Calculated properties

ScCuIn [P63/mmc] / HSE / computed band gap 0.00 eV
TaNbMo2P4 [P3m1], neutral Nb interstitial, 48-atom cell / MS0 (remark: doubtful: a label or description may not fit the structure that was computed) / density of states within about 0.4 eV of the Fermi level 0.424 states/eV per atom
GaAl3N3As [P3m1], (11-20) surface, 8.2 Å film / r²SCAN / computed band gap 0.59 eV
ZrTiTe₃ [P2₁/m], (010) surface, 7.6 Å film / SCAN+rVV10 / electron affinity 4.61 eV
NbWS3Se, sheet / HISS (remark: doubtful) / work function 6.23 eV
Ca2YCu2 [P4/mbm], neutral Y vacancy, 30-atom cell, from the pure elements / MACE-MPA-0 (machine-learned potential) / formation energy 0.98 eV
Ir₂CoNiAl₄ [P4/mmm], Au substituting for Ni, 1 in 4 / MACE-MPA-0 (machine-learned potential) / substitution energy 0.98 eV
C₃N₂H₄I [C2/m], two-dimensional (2D) nanosheet, 2 layers / HSEsol / electron affinity 2.52 eV